Simulation summary

Crystal	Symmetry	System	Theory	Remark	Result
monoclinic HfO2	P21/c	Sr on Hf's site next to W on Hf's site, charge +1, spin 1/2, about C1 symmetry, nucleus: W with 7 O at 1.80 to 2.24 Å, part of the defect, 3.87 Å from the atom with the most spin	DFT-HSE06	this charge is never the stable one	Voronoi atomic spin population ρ -0.001 electrons; d-orbital spin population in the atom's PAW sphere -0.001 electrons
4H-SiC	P63mc	Os on Si's site, 4H polytype, charge +1, spin 1/2, on the quasi-cubic site of Si, about Cs symmetry, nucleus: C with 3 Si at 1.90 to 1.91 Å and 1 Os at 1.98 Å, 1.98 Å from the atom with the most spin, mean of 3 alike	r2SCAN on HSE06 geometries	-	Voronoi atomic spin population ρ 0.036 electrons